formula, symmetry, case, method, volume [A^3/atom]
Cs2NaInH6, Fm-3m, -, r2SCAN, 17.4
Hf2TiAlC4, Pmmm, -, AM05, 11.2
Rb3LaI6, C2/m, -, SevenNet-0 (machine-learned potential), 54.6
Ag2PbBr4, C2/m, +0.75% biaxial strain in the (010) plane, PBEsol, 31.3